DFT results

We ran DFT-LDA on CsRbOsO4 [I-4] (remark: doubtful: it includes the strain energy of another functional's geometry) and found that its excess enthalpy over a mechanical mixture of I-42m Rb2OsO4 and I-42m Cs2OsO4 is 0.257 meV/atom.